At the r2SCAN-D4//ωB97X-D3(BJ) level, the EI fragmentation SeH(CF3) + e⁻ → [CF3]⁺ + SeH + 2e⁻ (gas phase) (remark: not checked against measurements) shows a 0 K thermochemical threshold energy of 11.71 eV.
At the r2SCAN-D4//ωB97X-D3(BJ) level, the gas-phase dissociative electron attachment e⁻ + MoEtCl3 → MoCl3 + C2H5⁻ (remark: not checked against measurements) shows a 0 K thermochemical threshold energy of 2.64 eV.
According to r2SCAN-D4//ωB97X-D3(BJ), the gas-phase dissociative ionization e⁻ + CFCl2I → CFClI + Cl⁺ + 2 e⁻ has a 0 K thermochemical threshold energy of 16.01 eV.
At the CCSD(T)//ωB97X-D3(BJ) level, the gas-phase dissociative ionization e⁻ + BH2(OtBu) → BH2⁺ + OtBu + 2 e⁻ (remark: not checked against measurements) shows a 0 K thermochemical threshold energy of 14.27 eV.
According to ωB97M-V//ωB97X-D3(BJ), the reaction GeBr2I2(g) + e⁻ → GeBr2I⁺(g) + I(g) + 2e⁻ (remark: not checked against measurements) has a 0 K thermochemical threshold energy of 10.22 eV.
At the ωB97M-V//ωB97X-D3(BJ) level, the reaction CuBr2(g) + e⁻ → CuBr⁺(g) + Br(g) + 2e⁻ (remark: not checked against measurements; the double hybrid and the other functionals disagree) shows a 0 K thermochemical threshold energy of 11.45 eV.
According to B2GP-PLYP-D3(BJ)//ωB97X-D3(BJ), the gas-phase dissociative ionization e⁻ + AlH(iBu) → Al(iBu) + H⁺ + 2 e⁻ (remark: not checked against measurements) has a 0 K thermochemical threshold energy of 15.58 eV.
According to B2GP-PLYP-D3(BJ)//ωB97X-D3(BJ), the gas-phase DEA reaction BHBr2 + e⁻ → BHBr⁻ + Br (remark: not checked against measurements) has a 0 K thermochemical threshold energy of 3.58 eV.
At the r2SCAN-D4//ωB97X-D3(BJ) level, the ZrH2 + Cl⁺ + 2e⁻ channel in the electron ionization of gas-phase ZrH2Cl (remark: not checked against measurements; a structure keeps a stray imaginary mode) shows a 0 K thermochemical threshold energy of 18.32 eV.
At the B2GP-PLYP-D3(BJ)//ωB97X-D3(BJ) level, the gas-phase dissociative ionization e⁻ + ZrPhCl3 → ZrCl3 + Ph⁺ + 2 e⁻ (remark: not checked against measurements) shows a 0 K thermochemical threshold energy of 11.76 eV.
At the PBE0-D3(BJ)//ωB97X-D3(BJ) level, the electron-induced dipolar dissociation of gaseous AlH(CF3) into AlH⁺ and CF3⁻ (remark: not checked against measurements) shows a 0 K thermochemical threshold energy of 8.52 eV.
According to ωB97M-V//ωB97X-D3(BJ), the gas-phase dissociative ionization e⁻ + Hf(CH2Ph)Cl3 → HfCl3 + CH2Ph⁺ + 2 e⁻ (remark: not checked against measurements) has a 0 K thermochemical threshold energy of 10.22 eV.